First-principles data

Compound, Symmetry, System, Functional, Remark, Result
amorphous oxide of Ga and Zn in the atomic ratio 2:1, -, "Zn atom (bonded to 5 O; to 4 O without the defect; 3.20 Å from the defect) at interstitial H (charge -1; as H on metal; nearest metals Ga at 1.6 Å, Ga at 2.7 Å, Zn at 2.8 Å, Zn at 3.0 Å and Ga at 3.0 Å)", r2SCAN, "not checked against measurements; a learned potential made the glass; usually not the lowest form at this charge; includes a lasting rearrangement of the glass; without the cell's charged background, about 0.2 eV higher per unit of positive charge; with the core hole its sign may differ", "initial-state Zn 1s core-level binding energy shift relative to the Zn average in the defect-free film -0.59 eV; Zn 1s binding energy shift without final-state effects, relative to the same atom in the absence of the defect -0.84 eV"
an adatom of Re on free-standing monolayer 2H-MoS2, -, -, HSE06, the same atoms are lower as another defect; such values missed their lab check, (0/−) level relative to the valence band maximum 1.80 eV; (0/−) level's depth below the conduction band minimum 0.42 eV; vacuum-aligned ε(0/-1) -4.58 eV
OH-terminated amorphous HfO2 (6.7 OH nm⁻²), -, "Ta atom (bonded to 5 N, and to O of the surface) of intact adsorbed Ta(NMe2)5, coverage 0.84 per nm²", HSE06 ΔSCF on r2SCAN+rVV10 geometries, "not checked against measurements; one small patch, and a learned potential made the glass; a bond of the surface opens; less sure for a transition metal in a compound", Ta 4f7/2 binding energy shift with respect to the Ta atom bonded to 5 N in Ta(NMe2)5 vapour 0.09 eV
second intermediate in the aqueous cleavage of the Si-O bond of Si(OH)2F-OH by water, -, "3 further explicit waters, in pure water, associative path; at this point: adduct", B3LYP-D4/C-PCM, -, internuclear distance of the scissile Si–O bond to the leaving group 1.774 Å
CH3* on Ru(10-15) at a CH3 precoverage of 7.4 nm⁻², -, 1.35 nm² cell, rev-vdW-DF2, -, "d(C_ads–Ru_surf), shortest 2.15 Å; d(H_ads–Ru_surf), shortest 2.00 Å; maximum C-H bond length within the adsorbate 1.14 Å"
GaN (gallium nitride), -, "Zn-Mg pair (ZnGa–MgGa), charge 0, spin 1, about Cs symmetry, nucleus: N with 3 Ga at 1.92 to 1.94 Å and 1 Zn at 2.01 Å, 3.22 Å from the atom with the most spin, mean of 2 alike", HSE06, probably depends on the cell's size, a_iso(¹⁴N) 3.48 MHz; axial part b of the ¹⁴N hyperfine interaction (A∥ = a_iso + 2b) 3.28 MHz; spin density integrated over the atom's Voronoi cell 0.149 electrons; spin-up minus spin-down s occupation in the atom's PAW sphere 0.005 electrons; net p-electron spin within the atom's projector augmented-wave sphere 0.107 electrons
corundum (alumina), -, "Zr-Cl pair (ZrAl–ClO), charge +1, spin 1/2, about C1 symmetry, nucleus: O with 3 Al at 1.80 to 1.96 Å and 1 Zr at 2.02 Å, 2.02 Å from the atom with the most spin", DD-PBE0 on HSE06 geometries, -, a_iso(¹⁷O) -0.09 MHz; anisotropic ¹⁷O hyperfine coupling constant b (A∥ = a + 2b) -6.12 MHz; ¹⁷O CQ 2.28 MHz; spin density integrated over the atom's Voronoi cell 0.060 electrons
ZrSiO4 (zirconium silicate), I4_1/amd, "Al at the Si position (AlSi), charge 0, spin 1/2, about Cs symmetry, nucleus: Zr with 8 O at 2.10 to 2.36 Å, 2.36 Å from the atom with the most spin", PBEsol on HSE06 geometries, "a lower, rearranged state exists; the isotropic part is numerically unsure by about 3 MHz; the isotropic part lacks core polarization", ⁹¹Zr Fermi contact term A_iso 4.00 MHz
bare buckled-dimer Ge(100)-p(2×2) + F (6.3 nm⁻²), -, "recoil ejection of GeF from the surface, kick along the outward normal to the group GeF as a whole, which has 3 Ge-Ge bonds to the surface and whose Ge lies 1.64 Å below the highest atom, 1.28 nm² cell at 0 K", r2SCAN, on a coarse k-mesh that may miss the band edges, "calculated Eg (slab, before recoil) 1.36 eV"
oxidative addition RhCl(PF3)(g) + HBr(g) → RhHBrCl(PF3)(g), -, -, PW6B95-D3(BJ)//ωB97X-D3(BJ), the same calculation in ωB97M-V missed its lab check on transition metals' reaction enthalpies, molar reaction enthalpy ΔrH at T = 298 K -136.4 kJ mol⁻¹
COOH(ad) on a Mo(321) slab preloaded with 1.8 acac ligands per nm², -, "1.67 nm² cell, acac: acetylacetonate", rev-vdW-DF2, the layer has a lower arrangement that the search missed, "d(O_ads–Mo_surf), shortest 2.15 Å; d(C_ads–Mo_surf), shortest 2.12 Å; maximum O-C bond length within the adsorbate 1.36 Å; oxygen–hydrogen bond length in the adsorbate 0.98 Å"
clean tungsten (110) surface, -, "reaction Ni(CO)4 → Ni(CO)3* + CO* (dissociative adsorption), 1.13 nm² cell", r2SCAN+rVV10, -, net charge of the reacting Ni atom from Bader analysis of the transition state 0.36 e; net charge of the reacting C atom from Bader analysis of the transition state 0.29 e
"Si(100)-(2×1), with one Br on each dimer atom", -, "one impact of a neutral 25 eV Ne atom, incident along the normal, on a line that passes 0.93 Å from Br 2.1 Å above the top and 0.70 Å from Si at the top, slab at 0 K, depths below the host's highest atom, negative above it", r2SCAN molecular dynamics, "one trajectory, not a mean", ΔE_pot at 0.8 fs 0.01 eV; ΔE_pot at 5 fs 0.09 eV; ΔE_pot at 9.3 fs 1.02 eV; ΔE_pot at 13.7 fs 6.72 eV; ΔE_pot at 16.9 fs 12.54 eV; ΔE_pot at 19.5 fs 11.29 eV
gaseous CrOF2, -, name: difluorooxochromium, binary-encounter-Bethe (BEB) theory on G0W0 levels//ωB97X-D3(BJ), not checked against measurements, total electron impact ionisation cross-section at 100 eV 7.07 Å²; total electron impact ionisation cross-section at 200 eV 6.53 Å²; total electron impact ionisation cross-section at 500 eV 4.37 Å²; total electron impact ionisation cross-section at 1000 eV 2.80 Å²
4H-silicon carbide, -, "F-C pair (FC–CSi), on the hexagonal site of Si and the quasi-cubic site of C, net spin 1 μB at charge 0 and 0 μB at charge -1", HISS, such values missed their lab check, "structural relaxation energy of the q = 0 state from the atomic positions of the q = -1 state 0.80 eV; SHR in charge state 0, from the geometry of charge state -1 12; effective phonon frequency ħΩ for charge state 0 in the 0/-1 configuration coordinate diagram 62 meV; structural relaxation energy of the q = -1 state from the atomic positions of the q = 0 state 0.46 eV; SHR in charge state -1, from the geometry of charge state 0 7.9; effective phonon frequency ħΩ for charge state -1 in the 0/-1 configuration coordinate diagram 52 meV"
amorphous indium gallium zinc oxide with an atomic ratio of In:Ga:Zn = 1:2:1, -, "O atom (neighbours Ga at 1.84 Å (which has 3 O), Zn at 1.88 Å (4 O), In at 2.04 Å (6 O); 3.01 Å from the defect) at an O vacancy holding one H (charge 0; as H on metal; the missing O was bonded to 2 Ga and 1 Zn; nearest metals Zn at 1.7 Å, Ga at 1.9 Å, Ga at 1.9 Å, Ga at 3.1 Å and Zn at 3.3 Å)", r2SCAN, a learned potential made the glass; it may ionize in a larger cell; this form is never the stable one in HSE06, s-like net spin within the atom's PAW radius 0.009 electrons; α minus β p-electron population in the atom's PAW sphere 0.039 electrons